With GFN1-xTB (tight binding), we obtain for InAlP2 (I-42d) (+1.5% biaxial strain in the (001) plane) an E_strain of 3.006 meV/atom and a ⟨σ∥⟩ (tension positive) of 1.326 GPa.